First-principles data

We ran r2SCAN+U on zircon-type TmVO₄ and found that its ΔEf is -3.26 eV per atom.

When ScGa₂ in Cmmm, no. 65 is calculated with DFT (r2SCAN), the shear modulus is 60 GPa and the Young modulus is 145 GPa.